PdCoPAs in Pmm2 was studied in WC (remark: doubtful: it includes the strain energy of another functional's geometry), where its heat of formation equals -0.31 eV/atom.
A sheet of PbCdO₂ was studied in GGA-PBE (remark: doubtful), where its EA equals 2.40 eV.
Within GGA-PBEsol, CuCo₇ in C2/m is found to have a lattice parameter a of 7.770 Å, a lattice parameter b of 3.497 Å, a unit-cell edge length c of 6.980 Å, a calculated density of 9.322 g/cc, an average nearest-neighbor distance ⟨dNN⟩ of 2.437 Å and a β angle of the conventional unit cell of 116.6 degrees.
LaKH₂ in P3̄m1 was studied in GGA-PBEsol (remark: doubtful), where its electronic DOS in a window of about ±0.2 eV centered on the Fermi energy equals 0.338 states/eV per atom.